(001)-oriented polar orthorhombic Hf$_{0.5}$Zr$_{0.5}$O$_{2}$ (space group Pca2_1) between short-circuited (111)-oriented tungsten electrodes, sharp-interface monodomain model, 8 cation planes, ordered alloy supercell, W (bcc, Im-3m) strained to the film's in-plane cell, cubic fluorite reference for P; RPBE on r2SCAN+rVV10 geometries (remark: the same calculation in r2SCAN+rVV10 missed its lab check; the electrode is strained by up to 6.7%; includes any change in the interface's bonding); ΔΦ$_{B}$ for electrons (P away from electrode − P toward electrode) -0.90 eV
a shorted capacitor of polar (Pca21) Hf0.5Zr0.5O2 (111) between Pt(111) electrodes, 6 cation planes thick, ordered alloy, fcc Pt strained to fit the film, abrupt single-domain model, polarization counted from cubic fluorite, with Nb in place of all the outermost cations and 1/2 O added for each outermost cation at its top interface, at the top electrode; TASK on r2SCAN+rVV10 geometries (remark: the same calculation in r2SCAN+rVV10 missed its lab check; an electrode reconstructed; rough, as the potential in the film isn't linear; includes any change in the interface's bonding); ΔΦ$_{B}$ for electrons (P away from electrode − P toward electrode) -0.08 eV
metal–ferroelectric–metal stack (P4mm PbZr$_{0.5}$Ti$_{0.5}$O$_{3}$ (001) film, TiC (001) electrodes, short-circuited), 16 cation planes thick, ending in (Zr,Ti)O2 below and PbO above, ordered alloy, rock-salt TiC strained to fit the film, abrupt single-domain model, at the top electrode; RPBE on r2SCAN+rVV10 geometries (remark: the same calculation in r2SCAN+rVV10 missed its lab check; the electrode is strained by up to 7.7%; carriers spilled into the film in r2SCAN+rVV10, so barriers and fields reflect a pinned band edge, not the interface; includes any change in the interface's bonding); ΔΦ$_{B}$ for electrons (P away from electrode − P toward electrode) 1.58 eV
a shorted capacitor of wurtzite Al0.67Sc0.33N (0001) between Mo(110) electrodes, 8 cation planes thick, ordered alloy with zigzag chains of the rarer cation, bcc Mo strained to fit the film, single domain, with 1/3 O added for each outermost cation at its top interface, at the top electrode; PBEsol on r2SCAN+rVV10 geometries (remark: the same calculation in r2SCAN+rVV10 missed its lab check; an interface reacted; includes any change in the interface's bonding); ΔΦ$_{B}$ for electrons (P away from electrode − P toward electrode) 0.14 eV
tetragonal P4mm PbTiO$_{3}$(001) ferroelectric capacitor with Al(001) electrodes under short-circuit boundary conditions, 16 cation planes thick, ending in TiO2 below and PbO above, fcc Al strained to fit the film, abrupt single-domain model, at the bottom electrode; spin-polarized r2SCAN+rVV10 on geometries relaxed without spin (remark: the same calculation in r2SCAN+rVV10 missed its lab check; carriers spilled into the film in r2SCAN+rVV10, so barriers and fields reflect a pinned band edge, not the interface; an electrode reconstructed; sensitive to the k-mesh; includes any change in the interface's bonding); ΔΦ$_{B}$ for electrons (P away from electrode − P toward electrode) 0.30 eV
(001)-oriented polar orthorhombic Hf$_{0.5}$Zr$_{0.5}$O$_{2}$ (space group Pca2_1) between short-circuited (110)-oriented molybdenum electrodes, 8 cation planes thick, ordered alloy, bcc Mo strained to fit the film, abrupt single-domain model, polarization counted from cubic fluorite, with Sr in place of all the outermost cations and 1 O removed for each outermost cation at its top interface, at the top electrode; TASK on r2SCAN+rVV10 geometries (remark: the same calculation in r2SCAN+rVV10 missed its lab check; includes any change in the interface's bonding); ΔΦ$_{B}$ for electrons (P away from electrode − P toward electrode) -0.32 eV
short-circuited TaN(111)/Pca2_1-Hf$_{0.5}$Zr$_{0.5}$O$_{2}$(001)/TaN(111) heterostructure with each electrode terminated by its Ta plane, 8 cation planes thick, ordered alloy, rock-salt TaN strained to fit the film, abrupt single-domain model, polarization counted from cubic fluorite, with 1 O removed for each outermost cation at its top interface, at the top electrode; LDA on r2SCAN+rVV10 geometries (remark: the same calculation in r2SCAN+rVV10 missed its lab check; an electrode reconstructed; includes any change in the interface's bonding); ΔΦ$_{B}$ for electrons (P away from electrode − P toward electrode) 0.81 eV
(111)-oriented polar orthorhombic HfO$_{2}$ (space group Pca2_1) between short-circuited (0001)-oriented ruthenium electrodes, 6 cation planes thick, hcp Ru strained to fit the film, abrupt single-domain model, polarization counted from cubic fluorite, with 1/2 O removed and 1/2 N added for each outermost cation at its top interface, at the bottom electrode; LDA on r2SCAN+rVV10 geometries (remark: the same calculation in r2SCAN+rVV10 missed its lab check; includes any change in the interface's bonding); ΔΦ$_{B}$ for electrons (P away from electrode − P toward electrode) -0.27 eV
short-circuited TiN(111)/Pca2_1-Hf$_{0.5}$Zr$_{0.5}$O$_{2}$(001)/TiN(111) heterostructure with each electrode terminated by its Ti plane, 8 cation planes thick, ordered alloy, rock-salt TiN strained to fit the film, abrupt single-domain model, polarization counted from cubic fluorite, with 1/2 F added for each outermost cation at its top interface, at the bottom electrode; LDA on r2SCAN+rVV10 geometries (remark: the same calculation in r2SCAN+rVV10 missed its lab check; sensitive to spin; includes any change in the interface's bonding); ΔΦ$_{B}$ for electrons (P away from electrode − P toward electrode) 0.43 eV
(001)-oriented polar orthorhombic ZrO$_{2}$ (space group Pca2_1) between short-circuited (110)-oriented tungsten electrodes, 8 cation planes thick, bcc W strained to fit the film, abrupt single-domain model, polarization counted from cubic fluorite, with 1 O removed for each outermost cation at its top interface, at the bottom electrode; LDA on r2SCAN+rVV10 geometries (remark: the same calculation in r2SCAN+rVV10 missed its lab check; includes any change in the interface's bonding); ΔΦ$_{B}$ for electrons (P away from electrode − P toward electrode) -0.47 eV
shorted capacitor of polar (Pca21) Hf0.5Zr0.5O2 (001) on Ti-ended TiN(111) and under RuAl(110), 8 cation planes thick, ordered alloy, rock-salt TiN and CsCl-type RuAl strained to fit the film, abrupt single-domain model, polarization counted from cubic fluorite, at the top electrode; RPBE on r2SCAN+rVV10 geometries (remark: the same calculation in r2SCAN+rVV10 missed its lab check; includes any change in the interface's bonding); ΔΦ$_{B}$ for electrons (P away from electrode − P toward electrode) -0.32 eV
short-circuited IrO$_{2}$(100)/Pca2_1-Hf$_{0.5}$Zr$_{0.5}$O$_{2}$(001)/IrO$_{2}$(100) heterostructure with each electrode terminated by its O plane, 8 cation planes thick, ordered alloy, rutile IrO2 strained to fit the film, abrupt single-domain model, polarization counted from cubic fluorite, with 1/2 N added for each outermost cation at its top interface, at the bottom electrode; PBEsol with a finer k-mesh on r2SCAN+rVV10 geometries (remark: the same calculation in r2SCAN+rVV10 missed its lab check; an electrode reconstructed; includes any change in the interface's bonding); ΔΦ$_{B}$ for electrons (P away from electrode − P toward electrode) 1.79 eV